DFT results

MnReIr10 (#12) by HSE12 => total magnetic moment per atom 0.29 μB/atom